DFT results

Q: What does WC give for V4LiNa3O12 (space group C2) (remark: doubtful: it includes the strain energy of another functional's geometry)?
A: The enthalpy of mixing ΔH_mix from the C2/c end members NaVO3 and LiVO3 is 2.452 meV per atom.